First-principles data

Formula, Space group, Case, Functional, Remark, Result
BaHfS3, Cmmm, "Bi substituting for Hf, 1 in 6", DFT-LDA, doubtful: it includes the strain energy of another functional's geometry, substitutional energy 5.56 eV
Sr2AgCuBiAs, Cm, -, PET-OMat-S (machine-learned potential), -, GH 25.95 GPa; Young's modulus (Voigt–Reuss–Hill average) 64.84 GPa; highest Γ-point phonon frequency of the simulation cell 193.8 1/cm; mixing enthalpy with respect to P6̄m2 Sr₂AgCuAs₂ and P6̄m2 Sr₂AgCuBi₂ 18.04 meV atom⁻¹; νH 0.249; aggregate compressional wave velocity VP 3.461 km s⁻¹
PuI₃, No. 63, -, MVS, -, maximum site-projected spin moment 4.991 μ_B
Ba₂IrAgN, No. 123, "neutral vacancy on the barium sublattice, simulation box of 30 atoms", MVS, -, D(E) averaged from about 0.4 eV below to about 0.4 eV above EF 0.386 states/eV per atom
CsO3Cl, R3m, "(11-20) surface, 6.3 Å film", DFT (PBEsol), -, surface energy per unit area 0.14 J/m²
In₃Al₂N₃P₂, No. 8, "(010) surface plane, 3.6 Å thick layer", HSE06 hybrid DFT, -, computed Eg^dir 3.079 eV
KIrF₆, No. 166, "(112̄0) surface plane, 3.8 Å thick layer", HSE06 hybrid DFT, -, IP 8.24 eV
Ba₂CoB₂O₆, No. 12, "(100) surface plane, 8.3 Å thick layer", DFT (PBEsol), not the ground state, maximum site-projected spin moment 2.472 μ_B